Simulation summary

δ-Er2S3 (P2_1/m, monoclinic) by HSE06 hybrid DFT (remark: 4f levels left out) => computed bandgap energy 2.30 eV [expt.: band gap 2.58 eV (monoclinic, single crystal)]
Ba3Ca3Ag4 (Amm2, orthorhombic) by r2SCAN meta-GGA => computed bandgap energy 0.00 eV
HfCl3 (P6_3/mcm, hexagonal) by r2SCAN+rVV10 => computed bandgap energy 0.00 eV
Sr4AgAuN (Cmcm, orthorhombic) by r2SCAN meta-GGA => computed bandgap energy 0.00 eV
LiNd2FeO6 (R-3) by HSE06 hybrid DFT (remark: 4f levels left out) => computed bandgap energy 2.66 eV
LaMnSb3 (Pbcm, orthorhombic) by HSE06 hybrid DFT => computed bandgap energy 0.00 eV
La2YbH8 (Immm, orthorhombic) by HSE06 hybrid DFT => computed bandgap energy 0.81 eV
KCuCdS2 (P2/c, monoclinic) by HSE06 hybrid DFT => computed bandgap energy 3.20 eV
AsS (C2/m) by r2SCAN+rVV10 => computed bandgap energy 0.39 eV [expt.: AsS (realgar, P21/c): band gap 2.5 eV]
Ir2Pt (Immm, orthorhombic) by HSE06 hybrid DFT => computed bandgap energy 0.00 eV
Cu3VTe3Se (R3m, rhombohedral) by HSE06 hybrid DFT => computed bandgap energy 1.10 eV
KTl3U2Te6 (C2/m) by HSE06 hybrid DFT => computed bandgap energy 1.05 eV
Cu15Ge4 (I-43d, cubic) by r2SCAN meta-GGA => computed bandgap energy 0.00 eV
Ca2FeSbO6 (P21/c) by HSE06 hybrid DFT => computed bandgap energy 3.51 eV
KBa3NpS6 (R-3c, rhombohedral) by HSE06 hybrid DFT => computed bandgap energy 1.89 eV
CuF3 (R-3c, rhombohedral) by HSE06 hybrid DFT => computed bandgap energy 3.73 eV
Cs3HBr2 (P-3m1, trigonal) by HSE06 hybrid DFT => computed bandgap energy 4.08 eV
CsNp2F8 (C2/m, monoclinic) by HSE06 hybrid DFT => computed bandgap energy 0.09 eV
Sn2(SO4)3 (P-1, triclinic) by HSE06 hybrid DFT => computed bandgap energy 4.67 eV
Sr2MnMoO6 (C2/c) by HSE06 hybrid DFT => computed bandgap energy 1.56 eV
Ca3Cd2Ga (P-3m1, trigonal) by r2SCAN meta-GGA => computed bandgap energy 0.00 eV
CaCu2In3 (Cmcm, orthorhombic) by r2SCAN meta-GGA => computed bandgap energy 0.00 eV
SiCl2 (C2/c, monoclinic) by r2SCAN+rVV10 => computed bandgap energy 2.86 eV
ZrS2 (P2_1/m, monoclinic) by HSE06 hybrid DFT => computed bandgap energy 1.84 eV [expt.: ZrS2 (phase not stated): band gap 1.7 eV (bulk)]